Calculated properties

Ca3In2Ga (Cmmm); DFT (PBEsol) (remark: without LO-TO splitting); top zone-centre optical mode 197 cm⁻¹
rhombohedral AlAs5Ga4 (No. 160); DFT-LDA (remark: doubtful: it includes the strain energy of another functional's geometry); formation energy per atom -0.34 eV atom⁻¹
tetragonal AgI4Li2Na (No. 121), -3% uniaxial strain parallel to [110]; r2SCAN+D4; average volume per atom 35.3 Å3/atom
NbV2Mn3Al6 (Imm2); HSE06 hybrid DFT; average volume per atom 13.0 Å3/atom
AlB4N5 (I-4); BEEF-vdW; formation energy per atom -1.03 eV atom⁻¹
monoclinic Mo2S5SeSn (No. 8); PBEsol+DMFT; largest long-lived d-shell local moment in the paramagnetic state 0.000 μ_B; max. instantaneous d moment 1.722 μ_B
CaCdO2 (P3121); HSE06 hybrid DFT; electron effective mass 0.38 m_e
BaNi2Si2 (C2/m); rSCAN (remark: doubtful: it includes the strain energy of another functional's geometry); formation energy per atom -0.56 eV atom⁻¹